G0W0 from r2SCAN (with r2SCAN's spin-orbit coupling added) predicts that PbGa$_{2}$O$_{4}$ (space group #40) has a theoretical smallest direct gap from G0W0 with spin-orbit coupling of 5.43 eV and a theoretical G0W0+SOC direct–fundamental gap difference of 0.03 eV.